RPBE//rev-vdW-DF2 run on NH3* → NH2* + H* on the Si-terminated tetragonal MoSi2(112) surface (remark: not checked against measurements) finished: ΔE_rxn (species adsorbed separately) = -0.58 eV
r²SCAN+rVV10 run on a-HfO2 (6.7 OH/nm²), reaction Hf(NEtMe)4 → HfC12H32N4(H)* (in which the surface's O-H bond parts, with what it took from the surface in brackets; Hf(NEtMe)4 = tetrakis(ethylmethylamido)hafnium) at a full inhibitor layer of butylphosphonic acid (bound by BuPO3H2 + OH* → PC4H10O3* + H2O; 3.3 per nm²), less one molecule per cell,, simulation cell cross-section 1.19 nm² (remark: not checked against measurements; one patch of a glass that a learned potential made) finished: E(adsorbed products) − E(separated reactants) = -1.97 eV
r²SCAN+rVV10//rev-vdW-DF2 run on loss of the acac ligand from Al(acac)I2* yielding AlI2* + acac* on the Al/Sc termination of Al3Sc(111), acac: acetylacetonate (remark: this method puts whole depositions too far uphill) finished: ΔE_rxn (species adsorbed separately) = 0.48 eV
optB88-vdW//rev-vdW-DF2 run on dissociation of Ta(CH3)3Cl* into Ta(CH3)3* and Cl* on N-terminated ε-TaN(10-11) (remark: this method puts whole depositions too far uphill) finished: ΔE_rxn (species adsorbed separately) = -0.52 eV
HSE06-D3(BJ)//r²SCAN+rVV10 run on a-Si3N4 slab terminated by NH2 (4.3 nm⁻²) and NH (4.3 nm⁻²), reaction N-H* + Si(nBu)(OH)3 → N-Si(nBu)(OH)2* + H2O (Si(nBu)(OH)3 = butyltrihydroxysilane), simulation cell cross-section 1.16 nm² (remark: not checked against measurements; its edge-sharing tetrahedra may be unusually reactive; one patch of a glass that a learned potential made; the slab has a lower form) finished: E(adsorbed products) − E(separated reactants) = -0.99 eV, reaction energy including product desorption, relative to the separated reactants = -0.47 eV, energy cost of desorbing the volatile by-product = 0.52 eV
r²SCAN+rVV10//rev-vdW-DF2 run on Cp(ads) → cyclo[CCHCHCHCH](ads) + H(ads) on RhAl(110) (Al/Rh termination) (remark: not checked against measurements) finished: ΔE_rxn (species adsorbed separately) = 0.47 eV
HSE06-D3(BJ)//r²SCAN+rVV10 run on (001)-(2×1) surface of Si, clean away from the reaction site, reaction AsH2* → AsH* + H* (decomposition of an adsorbed fragment; the group's H moves to a surface Si atom that is bonded to its site, and its As atom bonds to a surface Si atom that is bonded to its site) at neighbouring atoms of two dimers in one row (Si-AsH2 and Si-H), periodic surface cell, 2.36 nm² (remark: not checked against measurements; a state with two lone dangling bonds may have a lower, spin-polarized form; the reference surface isn't in its lowest form) finished: Δ_rE = -0.44 eV
optB88-vdW//rev-vdW-DF2 run on the reaction Ti(N(CH3)2)2(NH3)Cl* → Ti(N(CH3)2)2(NH3)* + Cl* on N/Ti-terminated TiN(100) (remark: this method puts whole depositions too far uphill) finished: ΔE_rxn (species adsorbed separately) = 0.73 eV